Computed values

Calculations on Cr2 Ir1 Mn1 O8 [No. 65] with r2SCAN+U yield a mean interband ε″ (800–2500 nm) of 7.9. Calculations on As1 Te4 Y5 [No. 139] with r2SCAN+rVV10 yield an optical dielectric constant (real part, 633 nm) of 2.4 and an ε_2 at 633 nm of 5.8. Calculations on Au1 Ca2 P1 [No. 11] with DFT-r2SCAN yield a V/N of 23.6 Å³ per atom. Calculations on Rh2 V3 [No. 139] with DFT-r2SCAN yield a minimum V–Rh interatomic distance of 2.51 Å and a shortest V–V distance of 2.56 Å.